When Ti0.5Zr0.36Si0.14O2 glass is calculated with r2SCAN+rVV10 (remark: a learned potential made the glass), the harmonic lattice specific heat C_V at 500 K is 0.702 J/(g K) and the harmonic lattice specific heat C_V at 600 K is 0.730 J/(g K).